Calculated properties

amorphous phase of InGaZnO₄ (3 K/ps quench), O atom (bonded to 2 Ga and 2 Zn; to 2 Ga and 1 Zn without the defect; 2.63 Å from the defect) at interstitial H (charge -1; as H on metal; nearest metals Zn at 1.5 Å, Ga at 2.5 Å, Ga at 2.7 Å, In at 2.9 Å and Ga at 3.0 Å)
functional: r²SCAN
remark: such values missed their lab check; a learned potential made the glass; usually not the lowest form at this charge; includes a lasting rearrangement of the glass
nuclear quadrupole coupling constant C_Q of ¹⁷O: 2.54 MHz
asymmetry ηQ of the quadrupole coupling tensor: 0.69

α-cristobalite SiO₂(101) surface with 4.9 single silanol groups per nm², O atom (in C8H21HfN2O2; bonded to H and C; accepting 2 H bonds from O, donating an H bond to O) of the adsorbed product of the step O-Hf(NEtMe)3* + glycol → O-Hf(NEtMe)2(OCH2CH2OH)* + HNEtMe (earlier: Hf(NEtMe)4 binds at O-H and loses NEtMe as HNEtMe), coverage 0.61 per nm²
functional: r2SCAN+rVV10
remark: the product may have lower forms
r(O-H): 0.98 angstrom
r(O-C): 1.44 angstrom
shortest d(H···A) of the accepted O–H···A hydrogen bonds: 1.74 angstrom
r(H···O) as hydrogen-bond donor: 1.84 angstrom
vertical distance above the highest heavy atom of the adsorbate-free surface: 1.1 angstrom